Calculated properties

Within PBEsol, the (101) surface plane of BaBe$_{2}$N$_{2}$ (I4/mcm) (4.7 Å film) is found to have a surface energy per unit area of 0.89 J m-2.
Within HSEsol, the (110) surface plane of TiTaNbRh (F$\bar{4}$3m) (8.9 Å film) is found to have a calculated electronic band gap of 0.00 eV.
A sheet of Hf$_{2}$Zr$_{2}$S$_{7}$Se (Cm) (1 layer) was studied in r2SCAN+D3(BJ), where its EA equals 5.16 eV.
The (11$\bar{2}$0) surface plane of LiBeAs (P6$_{3}$mc) (3.8 Å film) was studied in rev-vdW-DF2, where its IP equals 4.07 eV.
Hf substituting for Cu in Cu$_{2}$Al$_{3}$ (P$\bar{3}$m1) (1 in 12) was studied in HSE06, where its D(E) averaged from about 0.4 eV below to about 0.4 eV above E$_{F}$ equals 0.219 states/eV per atom.
Within MACE-MPA-0 (machine-learned potential), BaCaAl$_{4}$Se$_{4}$Te$_{4}$ (C222) is found to have a highest Γ-point phonon frequency of the simulation cell of 377.2 1/cm.
Within r2SCAN+D3(BJ)-ATM, Ga substituting for In (6-fold site) in In$_{3}$S$_{4}$ (I4$_{1}$/amd) (1 in 12) is found to have a D(E) averaged from about 0.4 eV below to about 0.4 eV above E$_{F}$ of 0.300 states/eV per atom.
Zn substituting for Cd (site 2 of 2) in Cd$_{2}$AlBiO$_{6}$ (R3) (1 in 8) was studied in PBEsol, where its energy of substitution equals -0.21 eV.
The (001) surface plane of Hf$_{3}$N$_{4}$ (C2/m) (10.8 Å film) was studied in PBEsol, where its EA equals 3.70 eV.
Within PBEsol, the (010) surface plane of Co$_{2}$Pt$_{2}$Cu (Imm2) (7.2 Å film) is found to have a net magnetic moment μ of 0.85 μ_B/atom.
Within MACE-MPA-0 (machine-learned potential), Rh4InSe8 (F-43m) is found to have a V/N of 23.8 Å³ per atom.
ordered In$_{0.125}$Ga$_{0.875}$P (R3m) was studied in sX-LDA, where its calculated widest gap in the density of states around E$_{F}$ equals 1.567 eV and its calculated HOMO-LUMO energy gap ΔE$_{HL}$ equals 1.567 eV.
Within r2SCAN, ordered Zr$_{0.5}$Ti$_{1.5}$B (Cm) is found to have a transverse elastic wave velocity in the polycrystal of 4.343 km s⁻¹ and a Debye temperature Θ$_{D}$ from the average sound velocity of 594.3 K.
TiPt3Si6 (P3m1) was studied in PBEsol, where its enthalpy of formation equals -0.54 eV/atom.
The (100) surface of GdCo2B2 (I4/mmm) (8.8 Å film) was studied in PET-OMat-S (machine-learned potential), where its surface energy per unit area equals 2.54 J m-2.
Within PET-MAD-S 1.6 (machine-learned potential), the (0001) surface plane of YAgSSe (R$\bar{3}$m) (10.9 Å film) is found to have a surface energy per unit area of 0.38 J m-2.